According to PBE, LuNi4As2 (P42/mnm) has an electronic density of states near the Fermi level (within about 0.4 eV) of 0.716 states/eV per atom. According to PBEsol, Fe incorporated on the Ni sublattice (Fe_Ni) in B20 nickel monosilicide (#198) (1 in every 16 substituted) (remark: doubtful: the average over energy may be far from the value at the Fermi level itself, and can even change the other way) has an electronic density of states near the Fermi level (within about 0.4 eV) of 0.342 states/eV per atom. According to PBEsol, SrPd3O4 (Pm-3n) has an electronic density of states near the Fermi level (within about 0.4 eV) of 0.217 states/eV per atom. According to PBE, CuZnS2 (P3m1) (under +2% of biaxial strain in the (0001) plane) has an electronic density of states near the Fermi level (within about 0.4 eV) of 0.522 states/eV per atom. According to r2SCAN, trigonal CoFeSi (#164) (at a (0001) biaxial strain of -1.2%, indices referred to the ordered structure's axes) has an electronic density of states near the Fermi level (within about 0.4 eV) of 0.317 states/eV per atom, a near-EF spin polarization of 38.47 % and a maximum local spin moment of 2.914 μ_B. According to PBEsol+D3(BJ), Lu4SeS3 (Pm-3m) has an electronic density of states near the Fermi level (within about 0.4 eV) of 0.412 states/eV per atom. At the RPBE level, monoclinic GeNi4Si3 (#6) shows an electronic density of states near the Fermi level (within about 0.4 eV) of 0.304 states/eV per atom. At the rev-vdW-DF2 level, a neutral Ge vacancy defect (Vac_Ge) (next to 3 Co and 6 Ti) in trigonal Co3Ge2SiTi3 (#143) (periodic cell with 27 atoms) shows an electronic density of states near the Fermi level (within about 0.4 eV) of 0.717 states/eV per atom.